Crystal & Space group & Case & Functional & Remark & Result & experimental value \\
\hline
Hf-Pd-Ag-In compound HfPdAgIn & No. 216 & cadmium incorporated on the indium sublattice, 1/8 substitution & DFT (LDA) & doubtful: it includes the strain energy of another functional's geometry & substitution energy 0.33 eV & - \\
Nb5WPtAl & Pmm2 & - & r2SCAN+rVV10 & doubtful: it includes the strain energy of another functional's geometry & energy of formation -0.27 eV per atom & - \\
Y$_{2}$Sc$_{2}$Ge$_{2}$N & No. 139 & neutral antisite yttrium on the scandium sublattice, supercell size: 35 atoms & WC & - & density of states within about 0.4 eV of the Fermi level 0.616 states/eV per atom & - \\
ordered HfTa$_{0.5}$Nb$_{0.5}$Ge & No. 71 & zirconium incorporated on the hafnium sublattice, 1/10 substitution & DFT (r2SCAN) & - & lattice constant a 3.828 Å; lattice constant b 3.877 Å; lattice constant c 14.77 Å; mean distance from the doped site to its 5 nearest neighbours 2.795 Å; change in volume per atom 0.222 % & - \\
Ca-Ag-Zn compound Ca$_{5}$Ag$_{4}$Zn & No. 123 & (101) facet, t$_{film}$ = 7.2 Å & DFT (PBEsol) & - & work function 3.27 eV & - \\
ordered Cs$_{0.5}$Li$_{0.5}$I & No. 71 & - & PET-OMat-S (machine-learned potential) & - & lowest optical phonon at the zone centre (negative if imaginary) 17.37 cm⁻¹ & - \\
SnPbHgO$_{2}$Cl$_{2}$ & No. 8 & - & MS1 & doubtful: the cell and its end members may not have kept one structure & energy of mixing from Pb2HgO2Cl2 and Sn2HgO2Cl2 in the C2/m structure -2.447 meV/atom & - \\
TlIrCrO6 & P312 & neutral F interstitial, 27-atom cell & DFT (PBEsol) & - & largest shift of a host atom 0.183 Å & - \\
ordered Mg$_{0.375}$Zn$_{0.625}$Se$_{0.5}$Te$_{0.5}$ & No. 6 & neutral tellurium-site vacancy (site 1 of 4), supercell size: 32 atoms & hybrid DFT (HSE06) & - & mean outward shift of the defect site's first shell of neighbours -0.269 Å; largest shift of a host atom 0.965 Å & - \\
Y6NiIn2 & P-62m & neutral Y interstitial, 27-atom cell, from the pure elements & DFT (r2SCAN) & - & defect formation energy 1.95 eV & - \\
Zr-Fe-In compound Zr$_{2}$FeIn & No. 123 & (110) facet, t$_{film}$ = 8.9 Å & DFT (r2SCAN) & doubtful & work function 4.09 eV & - \\
LaCrP$_{2}$O$_{8}$ & No. 147 & neutral phosphorus-site vacancy, supercell size: 36 atoms & hybrid DFT (HSE06) & - & theoretical widest gap near the Fermi level 1.209 eV; theoretical gap between filled and empty levels 0.759 eV; net spin moment of the cell 4 μB; largest spin moment on one atom 1.390 μB & - \\
hafnium silicide (Hf$_{3}$Si) & - & thin (100)-oriented layer, thickness of about 11 Å, with substitution of the outermost Hf by Ti & DFT (PBEsol) & - & work function 3.86 eV & - \\
Sr2MgBi2 & Cmc21 & - & TM & - & hole mass (harmonic mean over directions) 0.398 m_e & - \\
MgTiIrGa & F-43m & (110) surface, 19.7 Å film & DFT (PBEsol) & - & theoretical band gap 0.00 eV & - \\
copper iodide (Cu$_{2}$I$_{3}$) & No. 9 & - & DFT (PBEsol) & - & theoretical band gap 0.00 eV & - \\
ordered Si$_{0.5}$Sn$_{0.5}$ & No. 164 & (10$\bar{1}$0) facet, 7.3 Å thick hydrogen-passivated film & hybrid DFT (HSE06) & - & theoretical smallest direct gap 1.712 eV; surface energy relative to the bulk and H2 molecules 0.232 J/m² & - \\
Ba2HgSb2 & Cmc21 & (100) surface, 4.9 Å film & DFT (PBEsol) & - & surface energy 0.56 J/m² & - \\
CrGe$_{2}$F$_{6}$ & No. 2 & 2D form, 1L & HISS & - & theoretical band gap 5.05 eV & - \\
Hf-Cu-Ga compound Hf$_{4}$CuGa & No. 124 & neutral hafnium-site vacancy, supercell size: 24 atoms, reference: pure elements & DFT (PBEsol) & - & defect formation energy 2.90 eV & - \\
ordered In$_{0.375}$Ga$_{0.375}$Al$_{0.25}$As & No. 160 & neutral arsenic-site vacancy (site 4 of 8), supercell size: 64 atoms & r2SCAN+D3(BJ)-ATM & doubtful & net spin moment of the cell 0.356 μB; largest spin moment on one atom 0.048 μB & - \\
ikunolite (Bi$_{4}$S$_{3}$) & No. 166 & - & r2SCAN+D3(BJ) & - & lattice constant a 4.157 Å; lattice constant c 40.01 Å & a = 4.15, c = 39.19 Å (ikunolite, natural mineral, about 8% of S replaced by Se) \\
Cd$_{3}$Hg$_{3}$SeTe$_{5}$ & No. 8 & - & TM & - & energy of formation -0.20 eV per atom & - \\
LiCaCoH6 & F-43m & (110) surface, 7.1 Å film & LAK & - & ionization potential 5.39 eV & - \\